{"compound": "DyNbO4", "space_group": "I4_1/a", "method": "r2SCAN meta-GGA", "mass density [g/cc]": 7.17, "E_compound − E_competing phases [meV/atom]": -111}
{"compound": "Cd2AuGaTe4", "space_group": "I-42m", "method": "r2SCAN meta-GGA", "mass density [g/cc]": 6.40, "E_compound − E_competing phases [meV/atom]": 28, "cohesive energy of the solid [eV atom⁻¹]": 2.59}
{"compound": "Ac2O2S", "space_group": "P-3m1", "method": "r2SCAN meta-GGA", "mass density [g/cc]": 7.77, "E_compound − E_competing phases [meV/atom]": -117, "cohesive energy of the solid [eV atom⁻¹]": 6.55}
{"compound": "LiCu2PSe4", "space_group": "I-4", "method": "r2SCAN meta-GGA", "mass density [g/cc]": 4.76, "cohesive energy of the solid [eV atom⁻¹]": 3.28}
{"compound": "Ti3S4", "space_group": "P6_3/m", "method": "r2SCAN meta-GGA", "mass density [g/cc]": 3.40, "E_compound − E_competing phases [meV/atom]": -19, "cohesive energy of the solid [eV atom⁻¹]": 5.36, "DOS at the Fermi level [per eV per atom]": 0.27, "measured": "Ti3S4 (R-3m): density = 3.82 g/cm³ (X-ray density, X-ray powder diffraction)"}
{"compound": "ZrRhSb", "space_group": "F-43m", "method": "r2SCAN meta-GGA", "mass density [g/cc]": 8.41, "E_compound − E_competing phases [meV/atom]": -315, "cohesive energy of the solid [eV atom⁻¹]": 5.70}
{"compound": "Cs8AuTl6In5", "space_group": "R-3c", "method": "r2SCAN+rVV10", "mass density [g/cc]": 5.70, "E_compound − E_competing phases [meV/atom]": 58, "cohesive energy of the solid [eV atom⁻¹]": 2.10, "DOS at the Fermi level [per eV per atom]": 0.46}
{"compound": "IrZn2", "space_group": "I4/mmm", "method": "r2SCAN meta-GGA", "mass density [g/cc]": 13.15, "E_compound − E_competing phases [meV/atom]": 68, "cohesive energy of the solid [eV atom⁻¹]": 3.58, "DOS at the Fermi level [per eV per atom]": 0.23}
{"compound": "Li4ON2", "space_group": "Imm2", "method": "r2SCAN meta-GGA", "mass density [g/cc]": 1.82, "cohesive energy of the solid [eV atom⁻¹]": 3.69, "DOS at the Fermi level [per eV per atom]": 0.077}
{"compound": "Ag2CdGeTe4", "space_group": "Pc", "method": "r2SCAN meta-GGA", "mass density [g/cc]": 5.86, "E_compound − E_competing phases [meV/atom]": -6, "cohesive energy of the solid [eV atom⁻¹]": 2.69}
{"compound": "B-phase VO2", "method": "r2SCAN meta-GGA", "mass density [g/cc]": 4.07, "E_compound − E_competing phases [meV/atom]": -12, "cohesive energy of the solid [eV atom⁻¹]": 6.09, "DOS at the Fermi level [per eV per atom]": 0.30, "measured": "density = 4.05 g/cm³ (VO2(B)); VO2 (P21/c): cohesive energy = 5.96 eV per atom (heats of formation)"}
{"compound": "BiCdSiS4", "space_group": "P4/nnc", "method": "r2SCAN meta-GGA", "mass density [g/cc]": 4.27, "E_compound − E_competing phases [meV/atom]": 51, "cohesive energy of the solid [eV atom⁻¹]": 3.45}
{"compound": "Sc8O6N", "space_group": "Fm-3m", "method": "r2SCAN meta-GGA", "mass density [g/cc]": 4.37, "E_compound − E_competing phases [meV/atom]": 35, "DOS at the Fermi level [per eV per atom]": 0.35}
{"compound": "Ga4GeN5", "space_group": "I-4", "method": "r2SCAN+rVV10", "mass density [g/cc]": 6.06, "E_compound − E_competing phases [meV/atom]": 178, "cohesive energy of the solid [eV atom⁻¹]": 4.45, "DOS at the Fermi level [per eV per atom]": 0.16}
{"compound": "Tl2CuCdScTe4", "space_group": "Cm", "method": "r2SCAN meta-GGA", "mass density [g/cc]": 6.88, "E_compound − E_competing phases [meV/atom]": 8, "cohesive energy of the solid [eV atom⁻¹]": 3.15}
{"compound": "FeCo6Ni", "space_group": "Fm-3m", "method": "r2SCAN meta-GGA", "mass density [g/cc]": 8.91, "E_compound − E_competing phases [meV/atom]": 66, "cohesive energy of the solid [eV atom⁻¹]": 4.71, "DOS at the Fermi level [per eV per atom]": 0.61}
{"compound": "Re2IrB6", "space_group": "P-62m", "method": "r2SCAN meta-GGA", "mass density [g/cc]": 12.75, "E_compound − E_competing phases [meV/atom]": 13, "cohesive energy of the solid [eV atom⁻¹]": 6.95, "DOS at the Fermi level [per eV per atom]": 0.20}
{"compound": "Sm2GeO5", "space_group": "P2_1/c", "method": "r2SCAN meta-GGA", "mass density [g/cc]": 6.75, "E_compound − E_competing phases [meV/atom]": -13}
{"compound": "AgBi8Cu7O8S8", "space_group": "Pm", "system": "spin-restricted", "method": "r2SCAN+rVV10", "mass density [g/cc]": 8.30, "cohesive energy of the solid [eV atom⁻¹]": 3.92}
{"compound": "perovskite SrVO3", "method": "DFT (PBEsol)", "mass density [g/cc]": 5.60, "E_compound − E_competing phases [meV/atom]": -47, "DOS at the Fermi level [per eV per atom]": 0.31}
{"compound": "V2Mo3O14", "space_group": "Pna21", "method": "r2SCAN+U", "mass density [g/cc]": 3.79, "E_compound − E_competing phases [meV/atom]": 26}
{"compound": "rutile-type ZrO2", "method": "DFT (PBEsol)", "mass density [g/cc]": 5.37, "E_compound − E_competing phases [meV/atom]": 76, "measured": "ZrO2 (phase not stated): density = 5.8 g/cm³ (ceramic, 298 K)"}
{"compound": "Ba2Hg3S2", "space_group": "P4/nmm", "method": "r2SCAN meta-GGA", "mass density [g/cc]": 7.10, "cohesive energy of the solid [eV atom⁻¹]": 2.95, "DOS at the Fermi level [per eV per atom]": 0.11}
{"compound": "MgZr3Ni8", "space_group": "R3m", "method": "r2SCAN meta-GGA", "mass density [g/cc]": 7.89, "E_compound − E_competing phases [meV/atom]": 17, "cohesive energy of the solid [eV atom⁻¹]": 5.06, "DOS at the Fermi level [per eV per atom]": 0.67}
{"compound": "scheelite-type YVO4", "method": "r2SCAN+rVV10", "mass density [g/cc]": 4.83, "E_compound − E_competing phases [meV/atom]": 8, "cohesive energy of the solid [eV atom⁻¹]": 6.77, "measured": "YVO4 (wakefieldite, I41/amd): density = 4.21 g/cm³ (synthetic)"}
{"compound": "Mo2N", "space_group": "Pnnm", "system": "spin-restricted", "method": "r2SCAN meta-GGA", "mass density [g/cc]": 9.36, "DOS at the Fermi level [per eV per atom]": 0.608, "measured": "Mo2N (fcc, Fm-3m): density = 9.46 g/cm³"}
{"compound": "VW2B6", "space_group": "R-3m", "method": "r2SCAN+rVV10", "mass density [g/cc]": 10.16, "E_compound − E_competing phases [meV/atom]": 8, "cohesive energy of the solid [eV atom⁻¹]": 7.12, "DOS at the Fermi level [per eV per atom]": 0.27}
{"compound": "Ag6SiO4(SO4)", "space_group": "I41/amd", "method": "r2SCAN+rVV10", "mass density [g/cc]": 6.52, "E_compound − E_competing phases [meV/atom]": -14, "cohesive energy of the solid [eV atom⁻¹]": 4.21}
{"compound": "LaOI", "space_group": "P4/nmm", "method": "r2SCAN meta-GGA", "mass density [g/cc]": 5.65, "E_compound − E_competing phases [meV/atom]": -179, "cohesive energy of the solid [eV atom⁻¹]": 5.75}
{"compound": "Mg3B5C", "space_group": "P-62m", "method": "r2SCAN meta-GGA", "mass density [g/cc]": 2.82, "E_compound − E_competing phases [meV/atom]": 28, "cohesive energy of the solid [eV atom⁻¹]": 5.01, "DOS at the Fermi level [per eV per atom]": 0.13}
{"compound": "MgMnTi3O8", "space_group": "R3m", "method": "r2SCAN+U", "mass density [g/cc]": 3.87, "E_compound − E_competing phases [meV/atom]": 127}
{"compound": "CaPd6CdC", "space_group": "F-43m", "method": "r2SCAN meta-GGA", "mass density [g/cc]": 9.70, "cohesive energy of the solid [eV atom⁻¹]": 4.28, "DOS at the Fermi level [per eV per atom]": 0.13}